Calculated properties

With HSE06, we obtain for Ba₃CaRu₂O₉(011̄1) surface (P3̄m1) (CaRu₂O₆-terminated, with O beneath, from the bulk band edges) a conduction band minimum below the vacuum level of 3.54 eV.
Calculations on Zr₄O(101̄1) surface (R3̄) (Zr-terminated, with Zr, Zr, O, Zr, Zr, Zr and O beneath) with r2SCAN yield a displacement of surface zirconium atoms away from the middle of the slab of -0.23 Å.
With HSE06, we obtain for N on O's site in BaSiO3 (P212121) (site 4a at 0.18 0.28 0.54) a (+1/0) charge transition level above the VBM of 0.98 eV, a (+1/0) charge transition level below the CBM of 5.41 eV, a (0/-1) charge transition level above the VBM of 2.25 eV and a (0/-1) charge transition level below the CBM of 4.14 eV.
Calculations on a vacant Cd site in Ba₃CdTa₂O₉ (P3̄m1) (in the growth that favours it most) with r²SCAN with HSE06 band edges (remark: further charges may be stable) yield an energy of defect formation with the Fermi level at the gap centre of 0.25 eV.
With r²SCAN+rVV10, we obtain for Tl₂Sn₂S₃(201̄) surface (C2/c) (TlSnS-terminated, with S beneath) a directionally averaged tensile surface stress of 0.3 N/m.
With r2SCAN, we obtain for the (001) surface of HoCo2In (Pmma) (ending in In over Ho) (remark: 4f moments left out) a magnetization integrated within the sphere around each topmost Co atom of 1.76 Bohr magnetons.
Calculations on a Zr substitutional on Sc in Sc₂(SeO₃)₃ (P6₃/m) (in the growth that favours it most) with r²SCAN with HSE06 band edges yield an energy of defect formation with the Fermi level at the gap centre of 0.74 eV.
With HSE06, we obtain for ordered Mg₀.₅Zn₀.₅O(010) surface (Pna2₁) (MgZnO₂-terminated, with MgZnO₂, pattern: 1 of 2 that end so beneath, from the bulk band edges) a conduction band minimum below the vacuum level of 3.03 eV.
With HSE06, we obtain for the vacancy–Si complex (Vac_Hf–Si_Hf) in ordered Hf₀.₅Zr₀.₅O₂ (Pc) (an ordered alloy) (remark: the host may rearrange around Si_Hf–v_Hf(0); the host may rearrange around Si_Hf–v_Hf(-1)) a (0/-1) charge transition level above the VBM of 1.76 eV and a (0/-1) charge transition level below the CBM of 3.82 eV.
With r²SCAN+rVV10, we obtain for a chemically disordered alloy of Nb₀.₅W₀.₅S₂ (R3m) an average Nb–S nearest-neighbor distance of 2.46 Å and an average W–S nearest-neighbor distance of 2.41 Å.
Calculations on a (110)-oriented surface of SrAlO(BO₃) (Pccn) (O-terminated, with O and Al beneath) with r2SCAN yield an E_surf of 0.68 J m⁻².
With HSE06, we obtain for Ca on Al's site next to Mg on Al's site in alpha-Al2O3 (R-3c) a binding energy (positive = bound) for (Ca_Al-Mg_Al)⁰ formed from Ca_Al⁰ + Mg_Al⁰ of 0.91 eV, a binding energy (positive = bound) for (Ca_Al-Mg_Al)⁻¹ formed from Ca_Al⁰ + Mg_Al⁻¹ of 0.33 eV and a binding energy (positive = bound) for (Ca_Al-Mg_Al)⁻² formed from Ca_Al⁻¹ + Mg_Al⁻¹ of -0.48 eV.
Calculations on Heusler Ru₂FeSi(110) surface (Ru₂FeSi-terminated, with Ru₂FeSi beneath) with r2SCAN yield a directionally averaged tensile surface stress of 3.4 N/m.
Calculations on the (011) surface of BaUTiO6 (P21/c) (ending in O over O and Ba, from the bulk band edges) with r2SCAN yield a conduction band minimum below the vacuum level of 3.65 eV.
With HSE06, we obtain for a random alloy of Bi0.5Sb1.5S3 (Pnma) a calculated E_gap with SO coupling of 1.71 eV, a calculated smallest direct gap of 1.96 eV, a calculated band gap bowing parameter of 0.09 eV and an optical bowing coefficient including spin–orbit interaction of 0.44 eV.
With r2SCAN, we obtain for L12 Pt₃Ag(100) surface (PtAg-terminated, with 2 Pt beneath) an electron work function of 5.04 eV.
Calculations on SrPt₄Ag(100) surface (F4̄3m) (terminated by 2 Pt, with Sr beneath) with r2SCAN yield an electron work function of 4.58 eV.
With r²SCAN with HSE06 band edges, we obtain for a C substitutional on N in Mg₂ZnN₂ (I4/mmm) a zero-phonon line energy E_ZPL for capture of a hole by the defect with charge -1 of 1.12 eV, a Franck–Condon shift for hole capture at charge -1 of 0.33 eV, an average phonon energy for hole capture in charge state -1 of 45 meV, a Huang–Rhys factor (lower bound) for hole capture in the -1 charge state of 7.4, a classical barrier ΔE_b for non-radiative hole capture in the -1 charge state of 0.46 eV and a PL peak position for radiative hole capture by the -1 charge state of 0.78 eV.
Calculations on interstitial H in Mg₂HfO₄ (C2/m) with HSE06 yield a (+1/-1) charge transition level above the VBM of 3.93 eV and a (+1/-1) charge transition level below the CBM of 1.56 eV.
With r²SCAN+U, we obtain for Bi₄CoAl₇O₁₈(001) surface (P2) (terminated by Bi (out of BiAl), with 2 O, Al (out of BiAl), O, O and CoAlO beneath, from the bulk band edges) an ionisation energy of 5.63 eV.
With r²SCAN+rVV10 with HSE06 band edges, we obtain for a Si substitutional on Al in ZnAlSbTe (R3m) (in the growth that favours it most) an energy of formation for net charge +1 with the electron chemical potential at the VBM of 0.03 eV, an energy of formation for net charge 0 with the electron chemical potential at the VBM of 1.61 eV, an energy of formation for net charge -1 with the electron chemical potential at the VBM of 3.18 eV and an energy of formation for net charge -2 with the electron chemical potential at the VBM of 5.91 eV.
With HSE06, we obtain for Ca₄Mn₂O₇(001) surface (Cmce) (O-terminated, with Ca₂MnO₂ beneath, from the bulk band edges) an ionisation energy of 5.48 eV.
Calculations on NaLa₂OsO₆(010) surface (P2₁/c) (O-terminated, with O and La beneath) with r2SCAN yield a calculated energy gap at the surface of 1.16 eV.
Calculations on Si diffusing interstitially in La₂O₃ (P3̄m1) (hexagonal, net charge 0) with HSE06 yield an E_mig within the (0 0 1) plane of 1.00 eV.
With HSE06, we obtain for O migration by the interstitial mechanism in YF3 (Pnma) (orthorhombic, charge 0) a migration energy (E_m) for three-dimensional transport of 0.74 eV.
With r²SCAN+rVV10 with HSE06 band edges, we obtain for Se vacancy in Rb4Th2(P2Se6)3 (P-1) (site 2i at 0.27 0.03 0.98, in the growth that favours it most) (remark: further charges may be stable; From another starting structure this defect rearranged the whole cell, so a lower form exists, its energies are upper limits, and its levels may be wrong) an energy of formation for net charge +3 with the electron chemical potential at the VBM of 0.51 eV, an energy of formation for net charge +2 with the electron chemical potential at the VBM of 0.17 eV, an energy of formation for net charge +1 with the electron chemical potential at the VBM of 0.12 eV and an energy of formation for net charge 0 with the electron chemical potential at the VBM of 0.35 eV.
Calculations on a neutral vacant Zr site in Ni3Sn-type ZrNi₃ (Zr-rich) with r2SCAN (remark: ends as Ni on Zr's site beside a vacancy of Ni) yield an E_form of 4.57 eV.
With r2SCAN, we obtain for Ba₂AgMoO₆(201̄) surface (C2/m) (terminated by a half-occupied layer of Ag, with BaO₂ beneath) a displacement of surface silver atoms away from the middle of the slab of -0.09 Å.
Calculations on N on C's site next to Sn on C's site in C (Fd-3m) with HSE06 yield a binding energy (positive = bound) for Fermi level at the valence band maximum of 1.58 eV, a binding energy (positive = bound) for Fermi level in the middle of the gap of 1.58 eV, a binding energy (positive = bound) for Fermi level at the conduction band minimum of 2.28 eV and a binding energy (positive = bound) for neutral defects of 1.52 eV.
Calculations on a Cl substitutional on O in brannerite-type ZnV₂O₆ (site 4i at 0.35 0 0.89) with r²SCAN with HSE06 band edges yield a (+1/0) charge transition level above the VBM of 2.41 eV and a (+1/0) charge transition level below the CBM of 1.40 eV.
Calculations on a Li substitutional on Sr in Sr₇Zr(BO₃)₆ (R3̄) (site 18f at 0.04 0.46 0.32) with r²SCAN with HSE06 band edges (remark: further charges may be stable) yield a (0/-1) charge transition level above the VBM of 1.76 eV and a (0/-1) charge transition level below the CBM of 4.10 eV.
Calculations on a Ni substitutional on Mg in ordered Mg₀.₂₅Cd₀.₅Zn₀.₂₅Se (I4̄) with r²SCAN+rVV10 with HSE06 band edges yield a spectral width of the emission at T = 300 K (e⁻ capture, initial q = +1) of 0.28 eV.